DFT results

r2SCAN+rVV10 predicts that fluorinated bixbyite In2O3(111), with 3.4 bridging F per nm², after adsorbing 1.1 HF per nm² (1.78 nm² cell) (remark: a rebuilt layer, which a real surface needn't reach; from a provisional projection) has an ICOHP(F-In), mean for added F bonded to 1 In of -4.68 eV and an avg. F-In bond order from ICOBI, added F on 1 In of 0.47.